Crystal & Space group & Case & Method & Remark & ΔEf [eV] \\
\hline
InAl2NP2 & I-4m2 & neutral N vacancy, 30-atom cell, from the pure elements & DFT-LDA & doubtful: it includes the strain energy of another functional's geometry & 3.15 \\
Ag2 Ge1 Te3 & Cm & Te_Ge^0, 30-atom supercell, referenced to the pure elements & SevenNet-0 (machine-learned potential) & - & 0.47 \\
Al2 Au8 Mg1 & P-1 & Mg_Al^0, 33-atom supercell, referenced to the pure elements & HSE06 hybrid DFT & doubtful: it includes the strain energy of another functional's geometry & 0.07 \\
Pt1 Zn3 & C2/m & V_Zn^0 (site 1 of 3), Pt-rich case, periodic cell with 32 atoms & PET-MAD-S 1.6 (machine-learned potential) & - & 0.10 \\
Al8 Cu2 Mo1 Nb1 & P312 & V_Cu^0 (next to 9 Al and 3 Mo), 36-atom supercell, referenced to the pure elements & r2SCAN meta-GGA & - & 1.28 \\
Al3 Hf12 Mg1 & P4/mmm & H_i^0, 32-atom supercell, referenced to the pure elements & r2SCAN meta-GGA & - & -0.69 \\
Rb2RhF6 & P-3m1 & neutral Rb vacancy, 27-atom cell, from the pure elements & AM05 & doubtful: it includes the strain energy of another functional's geometry & 5.30 \\
As1 Bi1 Co1 O5 & P-1 & Li_i^0, 32-atom supercell, referenced to the pure elements & DFT (PBEsol) & - & -1.29 \\
AlB6N7 & C2 & neutral N vacancy (site 3 of 4), 56-atom cell, from the pure elements & r2SCAN+D3(BJ) & - & 7.69 \\
Pb4Sn3Se2Te5 & Cm & neutral Sn vacancy (site 3 of 3), 42-atom cell, from the pure elements & PET-OMat-S (machine-learned potential) & - & 0.59 \\
As3 La4 Se1 & P2/c & V_Se^0, 32-atom supercell, referenced to the pure elements & SOGGA & doubtful: it includes the strain energy of another functional's geometry & 4.75 \\
C2 Ge1 In1 Sc4 & P-6m2 & In_Sc^0 (site 1 of 2), 32-atom supercell, referenced to the pure elements & r2SCAN meta-GGA & - & 2.53 \\
Pd2 W1 & Immm & V_Pd^0, Pd-rich case, periodic cell with 27 atoms & PET-OMat-S (machine-learned potential) & - & 2.61 \\
Ca2 Se4 Sr1 Y1 & P2/m & Ca_Y^0, 32-atom supercell, referenced to the pure elements & mBEEF & doubtful: it includes the strain energy of another functional's geometry & -0.87 \\
As4 Hf1 Pd4 Ti1 Zr1 & P1 & V_Pd^0 (site 4 of 4), 33-atom supercell, referenced to the pure elements & HSE06 hybrid DFT & doubtful: it includes the strain energy of another functional's geometry & 1.37 \\
As3 Ga2 In4 P3 & P-4m2 & V_In^0 (site 2 of 2), 24-atom supercell, referenced to the pure elements & TM & doubtful: it includes the strain energy of another functional's geometry & 3.22 \\